Computed values

MoOBr(ads) → MoBr(ads) + O(ads) on the Mo(110) surface
functional: rev-vdW-DF2
remark: this method puts whole depositions too far uphill
energy change of the surface reaction, each species adsorbed on its own: -0.04 eV

dimerized (100) face of Si₀.₅Ge₀.₅ (2×1 reconstruction, every dimer atom singly H-terminated), reaction Ge-H* + SiMe3(NMe2) → Ge-SiMe3* + HNMe2 (SiMe3(NMe2) = (dimethylamino)trimethylsilane), surface cell area 1.22 nm²
functional: ωB97M-V//r²SCAN+rVV10
remark: not checked against measurements; one random arrangement of the alloy
ΔE, separated reactants → adsorbed products: -0.44 eV
overall energy change of reaction from isolated reactants to isolated products: -0.08 eV
product desorption energy: 0.35 eV

a-Al₂O₃ slab with 7.2 surface OH per nm², reaction [C4H12NSi]* + Mo(cht)(CO)3 → [C4H12NSi]Mo(cht)(CO)2* + CO (Mo(cht)(CO)3 = tricarbonyl(cycloheptatriene)molybdenum) at a full inhibitor layer of bis(dimethylamino)dimethylsilane (bound by SiMe2(NMe2)2 + H* → SiC4H12N* + C2H7N; 1.8 per nm²), less one molecule per cell,, surface cell area 1.11 nm²
functional: ωB97M-V//r²SCAN+rVV10
remark: not checked against measurements; one patch of a glass that a learned potential made; the slab has a lower form
overall energy change of reaction from isolated reactants to isolated products: 0.24 eV

H atom transfer from adsorbed CH₃NH₂ to the Si-terminated (112) surface of tetragonal WSi₂, leaving CH₂NH₂*
functional: RPBE//rev-vdW-DF2
remark: not checked against measurements
energy change of the surface reaction, each species adsorbed on its own: 0.04 eV